[LAK on r2SCAN geometries] amorphous indium-zinc oxide (5:1 In:Zn), In atom (bonded to 5 O; 1.98 Å from the defect) at an O vacancy holding one H (charge +1; as H on metal; the missing O was bonded to 3 In; nearest metals In at 1.9 Å, In at 2.0 Å, In at 2.1 Å, Zn at 3.5 Å and In at 3.5 Å) (remark: such values missed their lab check, which had only other elements; a learned potential made the glass; the sign means little, as η is near 1): quadrupole coupling C_Q of ¹¹⁵In = -317 MHz